First-principles data

Q: What does DFT (r2SCAN) give for Ag7ZnGa2Sn2 [Cmmm]?
A: The E_form is 0.1 eV per atom.

Task: estimate the DFT (r2SCAN) result for AuIn3La3Pt2 [P-62m, no. 189].
Answer: E_form -1.0 eV per atom

Q: What does r2SCAN+U give for F5FeSc [P21/c, no. 14]?
A: The E_form is -3.5 eV per atom.

Q: What does DFT (r2SCAN) give for BaO8PtV2 [P-3, no. 147]?
A: The E_form is -2.3 eV per atom.

Q: What does DFT (r2SCAN) give for Ga6LaY [P-6m2, no. 187]?
A: The E_form is -0.6 eV per atom.

Task: estimate the DFT (r2SCAN) result for CCoIn2La6 [R-3, no. 148].
Answer: E_form -0.3 eV per atom

Q: What does DFT (r2SCAN) give for F8Na3Zr [Cmcm, no. 63]?
A: The E_form is -3.2 eV per atom.

Task: estimate the DFT (r2SCAN) result for La3PdPt2 [R-3c, no. 167].
Answer: E_form -1.1 eV per atom

Task: estimate the DFT (r2SCAN) result for Co14NiPd [Amm2, no. 38].
Answer: E_form 0.0 eV per atom

Task: estimate the DFT (r2SCAN) result for Co2InZr [P63/mmc, no. 194].
Answer: E_form -0.2 eV per atom

Task: estimate the DFT (r2SCAN) result for AlHfPd6 [P4/mmm, no. 123].
Answer: E_form -0.8 eV per atom

Task: estimate the r2SCAN+rVV10 result for Se4SnY6 [Cmcm, no. 63].
Answer: E_form -1.7 eV per atom